First-principles data

PBE predicts that Ta2NbCN2 (Amm2) has a volume per atom of 11.8 Å³/atom.

MS2 gives Ga3PAsSb (Cm) a ΔHf of -0.27 eV atom⁻¹.

PET-OMat-S (machine-learned potential) gives RuCo2NiSi8 (C2/m) (+1% (100) biaxial strain) a strain energy Es of 1.603 meV atom⁻¹ and an average in-plane stress (tensile positive) of 2.052 GPa.

PBE+D3(BJ) predicts that cadmium chloride (R-3m) (under uniaxial strain of +0.75% in the [1-100] direction) (remark: without LO-TO splitting) has a top zone-centre optical mode of 224 1/cm.

PBE+D3(BJ) predicts that HfSSe (P3m1) (remark: without LO-TO splitting) has a top zone-centre optical mode of 304 1/cm.

PBE gives PtPd3Ge2Si2 (Amm2) a volume per atom of 15.4 Å³/atom.

GW (G0W0 from PBEsol) gives gallium nitride (P63/mmc) a theoretical band-gap energy of 2.42 eV. Experiment gives GaN (2H, P63mc) a band gap of 3.39 eV (direct).

PBE+D3(BJ) predicts that ZrSnCl8 (P2) has an average of the 6 shortest interatomic distances from the Sn site of 2.495 Å.